## S2 Sn1 (space group Fd3̄m)
DFT-PBEsol results
calculated band gap: 1.04 eV
measured: S2 Sn1 (berndtite, P-3m1): band gap = 2.1 eV

## Cu1 O2 Sn1 (space group P4mm), 2D sheet, 1-layer-thick film
PBE+D3(BJ) results
remark: doubtful
near-Fermi-level density of states (DOS, window half-width ≈ 0.2 eV): 0.253 states/eV per atom